Y4AgAl3 (P4/mmm, no. 123) | DFT-PBEsol | lowest zone-centre optic mode frequency (negative when imaginary): 65.73 cm⁻¹
Ba2NbO4 (I4/mmm, no. 139) | MACE-MPA-0 (machine-learned potential) | lowest zone-centre optic mode frequency (negative when imaginary): 69.42 cm⁻¹